First-principles data

Zr-site Co in monoclinic ZrO₂ (P2₁/c) (charge +2, spin 5/2, about C1 symmetry, nucleus: O with 1 Co at 2.18 Å and 2 Zr at 2.25 to 2.30 Å, 2.18 Å from the atom with the most spin) was studied in DD-PBE0 on HSE06 geometries (remark: a lower, rearranged state exists; the ground state is unsure), where its isotropic ¹⁷O hyperfine coupling a equals -19.3 MHz, its axial ¹⁷O hyperfine coupling b (A∥ = a + 2b) equals -23.8 MHz, its quadrupole coupling eQVzz/h of ¹⁷O equals -14.0 MHz and its net spin on the atom (in its Voronoi cell) equals 0.973 electrons.